LAK run on oxygen vacancy in Mo(110)/a-Al2O3/Mo(110) stack, interface 1, a-Al2O3 side, 8.9 Å from the electrode's surface plane, site bonded to 3 Al, 8.9×10¹³ /cm² (remark: one site in one model; unstable Bader basins) finished: number of electrons the electrode gains from the defect, from Bader analysis = -0.05
binary-encounter-Bethe (BEB) theory on Hartree-Fock orbitals with an ωB97M-V threshold run on gaseous MoCpH(CO), name: carbonyl(cyclopentadienyl)hydridomolybdenum (remark: not checked against measurements; Hartree-Fock's electronic state may differ from DFT's) finished: total ionization cross section at an incident electron energy of 50 eV = 18.9 Å², total ionization cross section at an incident electron energy of 70 eV = 19.9 Å², total ionization cross section at an incident electron energy of 100 eV = 19.4 Å², total ionization cross section at an incident electron energy of 200 eV = 15.5 Å², total ionization cross section at an incident electron energy of 500 eV = 9.13 Å², total ionization cross section at an incident electron energy of 1000 eV = 5.55 Å²
transition-state theory on RPBE//r2SCAN+rVV10 run on pristine Re(0001) surface, etch step CH3Cl(g) → CH3 (on 3 Re) + Cl (on 3 Re) (CH3Cl breaking its C-Cl bond), 1.05 nm² surface cell (remark: not checked against measurements; its electronic state is in doubt) finished: log10 of the rate per empty site in s⁻¹ for gas-phase reactant at 1 Torr crossing the barrier at 250 °C = -2.2, log10 of the rate per empty site in s⁻¹ for gas-phase reactant at 1 Torr crossing the barrier at 600 °C = 0.2
PBEsol ΔSCF on r2SCAN+rVV10 geometries run on OH-terminated amorphous SiO2 (4.1 OH nm⁻²), C atom (in C2H2; bonded to H and C, and to O of the surface) of reacted C2H2 (inserted into a surface Si-O bond), adsorbate coverage of 0.69 per nm² (remark: not checked against measurements; one small patch, and a learned potential made the glass; the surface is metastable, as it has a lower form; other products may be lower) finished: C 1s binding energy shift relative to the C atom bonded to H and C in gas-phase C2H2 = 1.00 eV
rev-vdW-DF2 run on reaction HCOOH* + O* → HCOO* + OH* on Mo(110) precovered with 6.2 O per nm², surface cell area 1.12 nm² (remark: this method missed its lab check on clean surfaces' barriers; the layer rearranges into a higher form than its reference, and a lower one may exist) finished: energy barrier measured from the isolated adsorbed reactants = 0.15 eV, reverse activation energy relative to the separately adsorbed products = 0.50 eV, transition-state energy relative to that on the clean surface, both referenced to the gas phase = 0.68 eV
HISS run on oxygen interstitial (O_i) in a-In-Ga-Zn-O with In:Ga:Zn = 3:2:1, at a site where it rests at charge 0 as a peroxide ion, with O bonded to Ga at 1.91 Å, In at 2.16 Å, and O bonded to Zn at 1.98 Å, Ga at 2.01 Å (remark: a learned potential made the glass; not checked against measurements, and a related check on crystals missed; a single hole may be bound too weakly; one site in one model) finished: U_eff = -1.42 eV
rev-vdW-DF2 run on H adsorbed on Ru(0001), most favorable site of the most weakly adsorbed atom at a surface coverage of 15.7 H atoms per nm² (9 per supercell), the rest left on the surface finished: H z-coordinate relative to the top atoms of the clean slab (positive towards vacuum) = 1.10 Å, r(H–nearest Ru) = 1.89 Å, distance between H and its nearest H neighbour in the adsorbed layer = 2.71 Å, AIM atomic charge q_H = -0.21 e
binary-encounter-Bethe (BEB) theory on Hartree-Fock orbitals with an ωB97M-V threshold run on gaseous TiH2F, name: fluorodihydridotitanium (remark: not checked against measurements; Hartree-Fock's electronic state may differ from DFT's; an electronic state is unsure) finished: total ionization cross section at an incident electron energy of 70 eV = 5.27 Å², total ionization cross section at an incident electron energy of 100 eV = 5.25 Å², total ionization cross section at an incident electron energy of 200 eV = 4.39 Å², total ionization cross section at an incident electron energy of 500 eV = 2.73 Å², total ionization cross section at an incident electron energy of 1000 eV = 1.70 Å²
r2SCAN+rVV10 run on bare W(110) surface, surface W atom (bonded to 10 W, and to O of the adsorbate; 0.1 Å above the adsorbate-free surface's top heavy atom; one of 3 alike) beside intact adsorbed EtCOOH, adsorbate coverage of 0.88 per nm² finished: smallest bond length d(W–W) = 2.68 Å, longest W–W bond length = 3.20 Å, W(surface)-O(adsorbate) bond distance = 2.20 Å
PBEsol on r2SCAN geometries run on single interstitial Rh atom in a-Ti42Si8N50, relaxed from the largest voids, site-averaged (remark: not checked against measurements; a learned potential made the glass) finished: E_sol vs. bulk Rh = 0.17 eV
a mean-field microkinetic model on RPBE//rev-vdW-DF2 (worse than guessing on published processes) run on thermal ALD of Ir on Ir(111) using IrH(CO)4 and O3, doses: 10 Pa for 2 s then 100 Pa for 10 s, with 5 s purges (remark: this model missed its lab check; the model has no sink for the precursor's carbon, so any that stays limits growth; saturation is unsure, as dense layers rebuild the surface; etching; that may be false, as this functional puts deposition too far uphill; etching may be this functional's error) finished: net per-cycle Ir growth at 200 °C = -5.8e+06 atoms/nm², net per-cycle Ir growth at 300 °C = -5.2e+06 atoms/nm², net per-cycle Ir growth at 400 °C = -4.8e+06 atoms/nm²
HSE06 on r2SCAN+rVV10 geometries run on wz-GaN with a cation-site B concentration of 4.17%, (0001) film, -3% biaxial strain, one Ga46B2N48 SQS (remark: this method missed its lab check) finished: theoretical E_gap (counting any defect levels) = 3.47 eV
r2SCAN-D4/SMD//B3LYP-D4 run on Ge wet-etch step modeled by Ge-Ge cleavage of the GeH(GeH3)F-GeH3 cluster with F⁻(aq), with 3 extra explicit water molecules and 1 M etchant, via an associative route (remark: this method missed its lab check; in ωB97M-V/SMD it lies below a neighboring minimum, so is no barrier from that side) finished: Gibbs energy of the second transition state relative to the separated reactants (Ge-O forms and Ge-Ge breaks, 25 °C) = 118.7 kJ/mol
ωB97M-V//PBE0-D3(BJ) in PySCF run on the gas-phase reaction LaCp2(SMe) → LaCp2 + SMe (remark: not checked against measurements) finished: BDE at 298 K = 361.0 kJ mol⁻¹
PBEsol on r2SCAN geometries run on Ta2N in No. 162, molybdenum diffusing by the vacancy mechanism, replacing tantalum, with a tantalum-site vacancy as its partner (remark: not checked against measurements; activation energies built on it missed their lab check) finished: activation energy for migration within the (001) plane = 3.68 eV, E_m (3D), upper bound = 4.48 eV, energy of the highest solute–vacancy exchange transition state above the lowest-energy solute–vacancy pair = 3.53 eV
r2SCAN+rVV10 run on Cl-substituted, OH-terminated amorphous Al2O3 (rearranged, 5.4 OH nm⁻² replaced), 1.11 nm² surface cell (remark: a rebuilt layer, which a real surface needn't reach; one patch of a glass that a learned potential made) finished: number of broken back bonds per cell = 5
PBEsol run on t-phase ZrO2 (P42/nmc) with 6.25% Ga (cation-site basis) and 1.56% compensating O vacancies (O-site basis), on a (111) polar-phase template at -2% epitaxial strain, in its own energetically favored orientation, one Zr30Ga2O63 quasirandom configuration (remark: not checked against measurements) finished: average high-frequency dielectric constant ε_∞ = 5.45
harmonic transition-state theory on r2SCAN+rVV10//rev-vdW-DF2 run on the reaction chd* → cyclo[CH2CHCHCHCHCH]* + H* on Si-terminated TiSi(210) (axes b < c < a), chd: 1,3-cyclohexadiene (remark: the same calculation in rev-vdW-DF2 missed its lab check on barriers) finished: log10(k_1/s⁻¹), forward step, T = 200 °C = 7.2, log10(k_1/s⁻¹), forward step, T = 300 °C = 8.1, log10(k_1/s⁻¹), forward step, T = 400 °C = 8.8, log10 k_b (s⁻¹ per site, unit coverages) at 300 °C = 10.5, log₁₀ of the surface reaction probability per collision from the gas phase at 300 °C = -0.1
r2SCAN+rVV10 run on perovskite BaTiO3:Ca (2 Ca_Ba per 8 f.u.), SG P4mm, 1 SQS cell, unstressed (remark: not checked against measurements) finished: average Ca bond length = 2.601 Å, shortest bond distance involving calcium = 2.476 Å, effective number of nearest neighbors around Ca = 8.6, greatest distance of any Ca atom from its ideal site = 0.42 Å, average Ba bond length = 2.819 Å, shortest bond distance involving barium = 2.764 Å
optB88-vdW//r2SCAN+rVV10 run on amorphous TiO2 with 4.1 OH per nm², reaction O-[C3H9Si]* + MoCl5 → O-MoCl4* + [C3H9Si]Cl at a full inhibitor layer of (dimethylamino)trimethylsilane (bound by SiMe3(NMe2) + H* → SiC3H9* + C2H7N; 3.4 per nm²), less one molecule per cell,, 1.46 nm² cell (remark: not checked against measurements; one patch of a glass that a learned potential made) finished: final-state energy with products adsorbed, relative to reactants at infinite separation = -1.25 eV
transition-state theory on r2SCAN+rVV10 run on amorphous HfO2 surface with an OH density of 6.7 nm⁻², reaction SiMe3(NMe2) → SiMe3* + NMe2* (with further changes of bonds; SiMe3(NMe2) = (dimethylamino)trimethylsilane), 1.19 nm² surface unit cell, gas-phase pressure of 10 Pa (remark: this method missed its lab check on sticking probabilities; one patch of a glass that a learned potential made; other bonds change too; the product can fall back, so it assumes a further step that takes 1 s; with estimated vibrations) finished: log10 of the net rate per site in s⁻¹ at 150 °C, ignoring competing reactions = -8.0, log10 of the net rate per site in s⁻¹ at 250 °C, ignoring competing reactions = -7.1, log10 of the net rate per site in s⁻¹ at 350 °C, ignoring competing reactions = -6.6, log10 of the net rate per site in s⁻¹ at 450 °C, ignoring competing reactions = -7.2
r²SCAN run on YAl3N4 in Cm, Zn on Al's site, an ordered alloy, on the 2a site with 4 N neighbours at a mean 1.96 Å (remark: the spin is unsure) finished: unpaired-electron count n_unp at a net charge of +1 = 0.0, unpaired-electron count n_unp at a net charge of 0 = 1, unpaired-electron count n_unp at a net charge of -1 = 0.0
B2GP-PLYP-D3(BJ)//ωB97X-D3(BJ) run on unimolecular decomposition of RuH4(g) to RuH3(g) and H(g) (remark: not checked against measurements) finished: D_0 = 2.94 eV
HSE06 + Boltzmann transport with a constant mean free path run on Heusler AlHfNi2, at the r2SCAN equilibrium geometry (remark: not checked against measurements) finished: orbital MR (B ⊥ I, Bλ = 100 T nm, three-axis average) = 1.3 %, orbital MR (B ⊥ I, Bλ = 1000 T nm, three-axis average) = 39 %, orbital Δρ_∥/ρ_0 averaged over three axes at Bℓ = 100 T·nm = 0.71 %, orbital Δρ_∥/ρ_0 averaged over three axes at Bℓ = 1000 T·nm = 11 %